At the DFT (PBEsol) level, the neutral O vacancy (V$_{\mathrm{O}}$) (next to 2 Si) in TiSi$_2$O$_6$ [C222] (36-atom cell, chemical potentials of the pure elements) shows a ΔE$_f$ of 5.54 eV.

According to DFT (PBE), AgCuIn6 [C2/m] has a calculated band gap of 0.00 eV.

At the r2SCAN+D3(BJ) level, Al substituting for C in CO2 [P3121] (1 in 18) shows a total magnetic moment per cell of 1 μ_B and a largest on-site spin moment of 0.093 μ_B.

According to r2SCAN+D4, neutral antisite Ag on the S sublattice (Ag$_{\mathrm{S}}$) in ordered AgGa$_{0.5}$Al$_{0.5}$S$_2$ [I$\bar{4}$] (32-atom simulation cell) has a calculated widest gap in the density of states around E$_F$ of 1.112 eV and a calculated HOMO-LUMO gap of 0.269 eV.

According to DFT (PBEsol), the (0001) surface of epsilon-Fe (5.7 Å thick film) (remark: doubtful) has a N(E) within ~0.2 eV of E$_F$ of 1.204 states/eV per atom.

According to PET-MAD-S 1.6 (machine-learned potential), substitutional Se on the P site (Se$_{\mathrm{P}}$) (site 9 of 10) in Ga$_{10}$AlInP$_{10}$As$_2$ [P1] (on 1 of 10 sublattice sites) has an energy of substitution of 0.57 eV.

According to DFT (PBEsol), FeVO$_3$ [R3c] (remark: doubtful) has a net magnetization of 0.60 μB per atom. In experiments on FeVO3 (phase not stated), the saturation moment per atom is 0.03 μB (4.2 K, at 11 kG, weak net moment, vibrating coil magnetometer).

According to DFT-LDA, a 2D sheet of GeSe (+0.75% in-plane biaxial strain) has a cell length a of 3.745 Å, a b-axis length of 10.16 Å and a vertical distance between the top and bottom atoms of 2.824 Å.